First-principles data

The P vacancy in cubic InP [F-43m, No. 216] (charge -1, atom: In with 4 P at 2.55 to 2.58 Å, 5.0 Å from the defect) was studied in DFT-r2SCAN (remark: the vacancy's electrons may be shared out unevenly), where its Bader charge of In (ground state) equals 0.81 e and its change in the Bader charge of In (from the perfect crystal) equals -0.01 e.

Within HSE06 on r2SCAN+rVV10 geometries, cerium-doped Hf0.5Zr0.5O2, orthorhombic, space group Pbcn (No. 60), 6.25% cation-site doping (clamped to the polar phase's (001) plane at 0% biaxial strain, in its own lowest orientation, one quasi-random Hf15Zr15Ce2O64 cell) (remark: not checked against measurements) is found to have an energy relative to the polar Pca21 film of 34.9 meV per formula unit.

The reaction [C7H5O2]* + Ru(tmm)(CO)3 → [C7H5O2]Ru(tmm)(CO)2* + CO (Ru(tmm)(CO)3 = tricarbonyl(trimethylenemethane)ruthenium) at a full inhibitor layer of benzoic acid (bound by PhCOOH + NH2* → C7H5O2* + NH3; 4.3 per nm²), less one molecule per cell, on a-Si3N4 with an areal density of 4.3 per nm² for NH2 and 4.3 per nm² for NH (1.16 nm² cell, gas at 10 Pa) was studied in transition-state theory on ωB97M-V//r2SCAN+rVV10 (remark: not checked against measurements; its edge-sharing tetrahedra may be unusually reactive; one patch of a glass that a learned potential made; the slab has a lower form; with estimated vibrations), where its Arrhenius activation energy of the reaction from the adsorbed state (250 °C) equals 1.67 eV, its log10 of the rate constant of the reaction from the adsorbed state in s⁻¹ (250 °C) equals -2.6, its log10 of the reverse rate constant in s⁻¹ (250 °C) equals 9.9 and its log10 of the reaction probability per collision (250 °C) equals -15.0.

Within ωB97M-V//ωB97X-D3(BJ), the gas-phase dissociation TiO(OH)2⁺ → TiO(OH) + OH⁺ (remark: not checked against measurements) is found to have a dissociation energy at 0 K of 7.96 eV.

Within r2SCAN ΔSCF on r2SCAN+rVV10 geometries, an O atom (bonded to C and Ta; one of 5 alike) of intact adsorbed Ta(OEt)5 on α-cristobalite SiO2(101) with 4.9 single silanols per nm² (coverage 0.61 per nm²) (remark: not checked against measurements) is found to have a core-level O 1s binding-energy shift (relative to O bonded to C and Ta in gaseous Ta(OEt)5) of -0.30 eV, an initial-state part of the O 1s shift (relative to O bonded to C and Ta in gaseous Ta(OEt)5) of 0.40 eV and a final-state (screening) part of the O 1s shift (relative to O bonded to C and Ta in gaseous Ta(OEt)5) of -0.70 eV.

Within ωB97X-D3(BJ), the product complex of the gas-phase reaction Hf(N(CH3)2)3Cp + Si(OH)(NH2)3 → Hf(OSi(NH2)3)(N(CH3)2)3 + CpH (singlet; second reactant: a molecular model of a silanol on nitride; surface modeled: silicon nitride) is found to have a Hf-C distance (bond that the reaction breaks) of 3.29 Å, a Hf-C Mayer bond order (bond that the reaction breaks) of 0.15, a H-O distance (bond that the reaction breaks) of 2.73 Å, a H-O Mayer bond order (bond that the reaction breaks) of 0.00, a Hf-O distance (bond that the reaction forms) of 2.07 Å and a Hf-O Mayer bond order (bond that the reaction forms) of 0.78.

polar orthorhombic ZrO2 (space group 29) with a cation-site Ti fraction of 6.25% ((111) film at -1% biaxial strain, one quasi-random Zr30Ti2O64 cell, uniform polarization reversal through the tetragonal structure) was studied in r2SCAN+rVV10, where its volume per cation site (at the transition state) equals 33.51 Å³ and its calculated band gap (at the transition state) equals 3.60 eV.

Within transition-state theory on r2SCAN+rVV10, the reaction O-GaMe2* + O → O-GaMe(CH2)* + OH (hydrogen abstraction by a radical; following O-H* + GaMe3 → O-GaMe2* + CH4; the grafted Ga is bonded to one O and one OH of the surface) on hydroxylated β-Ga2O3(010), with 5.8 terminal OH and 5.8 bridging OH per nm² (1.37 nm² cell) (remark: not checked against measurements; a spin crossing wasn't calculated) is found to have a log10 of the rate constant of crossing the barrier in s⁻¹ (from the adsorbed state, 100 °C) of 11.7, a log10 of the rate constant of crossing the barrier in s⁻¹ (from the adsorbed state, 200 °C) of 11.8, a log10 of the rate constant of crossing the barrier in s⁻¹ (from the adsorbed state, 300 °C) of 12.0 and a log10 of the rate constant of crossing the barrier in s⁻¹ (from the adsorbed state, 400 °C) of 12.0.

An O atom (bonded to 3 In and 1 Ga at 1.84 to 2.28 Å) in amorphous indium-gallium oxide (3:1 In:Ga) (defect-free, quenched sample 3) was studied in LAK on r2SCAN geometries (remark: such values missed their lab check; a learned potential made the glass), where its quadrupole coupling C_Q of ¹⁷O equals -2.84 MHz.

Within r2SCAN ΔSCF on r2SCAN+rVV10 geometries, a C atom (bonded to H, 2 C and Ru; one of 5 alike) of intact adsorbed RuCp2 on adsorbate-free W(110) (coverage 0.88 per nm²) (remark: its lab check passed, but had no case like this; partly dissociated, with a bond stretched by over 18%) is found to have a core-level C 1s binding energy (from the Fermi level, calibrated to one measured line) of 284.48 eV.

CHCHCHC adsorbed on an aluminum-terminated γ-TiAl(110) slab was studied in optB88-vdW//rev-vdW-DF2 (remark: the same calculation in rev-vdW-DF2 missed its lab check), where its formation energy (against CH4(g) and H2(g)) equals 3.74 eV.

Within rev-vdW-DF2, cyclo[C(CH3)(SiI)CHCHCHCH] adsorbed on Si-terminated ZrSi2(021) (axes c < a < b) is found to have a shortest bond from adsorbate Si to surface Si of 2.41 Å, a shortest bond from adsorbate Si to surface Zr of 2.75 Å, a shortest bond from adsorbate C to surface Si of 1.97 Å, a longest C-C bond length within the adsorbate of 1.57 Å, a C-Si bond length within the adsorbate of 1.96 Å and a Si-I bond length within the adsorbate of 2.55 Å.

gaseous NiCl2(SMe2) (name: dichloro(dimethyl sulfide)nickel) was studied in ωB97M-V without VV10//ωB97X-D3(BJ), where its dipole moment equals 5.56 D.

Within ωB97X-D3(BJ), the transition state for conversion of NbI5 and N2H4 into Nb(NH2NH)I4 and HI by homogeneous vapor-phase protonolysis (singlet path, step 1 of 2) is found to have a Nb-I distance (bond that the reaction breaks) of 3.90 Å, a Nb-I Mayer bond order (bond that the reaction breaks) of 0.19, a H-N distance (bond that the reaction breaks) of 1.05 Å, a H-N Mayer bond order (bond that the reaction breaks) of 0.81, a Nb-N distance (bond that the reaction forms) of 2.18 Å and a Nb-N Mayer bond order (bond that the reaction forms) of 1.20.

Within rev-vdW-DF2, hydrogen transfer from adsorbed CHCCH to the N-terminated ε-TaN(10-11) surface to form adsorbed CHCC (remark: not checked against measurements) is found to have a reaction energy (each species adsorbed separately) of -0.18 eV.

Within DFT-HSE06, Mg on a lattice site in C [Fd-3m, No. 227] (charge 0, spin 1, about C3v symmetry, nucleus: C with 4 C at 1.48 to 1.56 Å, 1.48 Å from the atom with the most spin, mean of 3 alike) is found to have an isotropic ¹³C hyperfine coupling a of -8.15 MHz, an axial ¹³C hyperfine coupling b (A∥ = a + 2b) of 0.93 MHz, a net spin on the atom (in its Voronoi cell) of 0.000 electrons, a net s spin on the atom (in its PAW sphere) of -0.002 electrons and a net p spin on the atom (in its PAW sphere) of -0.005 electrons.